Calculated properties

CdMg2SeTe3Zn (Amm2) by GGA-PBEsol (remark: without LO-TO splitting) -> ω_max(Γ) 278 cm⁻¹